Hf7O32RhZr8 (P1)
functional: r2SCAN meta-GGA
theoretical density: 7.96 g/cm³
ΔE vs. competing phases: 49 meV atom⁻¹
cohesion energy: 7.43 eV per atom

half-Heusler LiMgSb
functional: r2SCAN+rVV10
theoretical density: 3.52 g/cm³
ΔE vs. competing phases: -87 meV atom⁻¹
cohesion energy: 2.76 eV per atom

AlIrY (Pnma)
functional: r2SCAN meta-GGA
theoretical density: 8.94 g/cm³
ΔE vs. competing phases: -21 meV atom⁻¹
cohesion energy: 5.96 eV per atom
DOS at the Fermi level: 0.55 per eV per atom

CoGaGe2 (Cmcm)
functional: GGA-PBEsol
theoretical density: 7.73 g/cm³
ΔE vs. competing phases: 82 meV atom⁻¹
DOS at the Fermi level: 0.40 per eV per atom

P2Te3 (R-3m)
functional: r2SCAN+D4
theoretical density: 5.66 g/cm³
ΔE vs. competing phases: 195 meV atom⁻¹

HfZr3C2 (P-3m1)
functional: r2SCAN meta-GGA
theoretical density: 7.69 g/cm³
ΔE vs. competing phases: 54 meV atom⁻¹
cohesion energy: 7.15 eV per atom
DOS at the Fermi level: 0.55 per eV per atom

CuNi2O4 (P-1)
functional: r2SCAN meta-GGA
theoretical density: 5.88 g/cm³
ΔE vs. competing phases: 74 meV atom⁻¹
cohesion energy: 4.44 eV per atom
DOS at the Fermi level: 0.20 per eV per atom

Ge2Hf2Nb (P4/mbm)
functional: r2SCAN meta-GGA
theoretical density: 10.98 g/cm³
ΔE vs. competing phases: -4 meV atom⁻¹
cohesion energy: 6.13 eV per atom
DOS at the Fermi level: 0.36 per eV per atom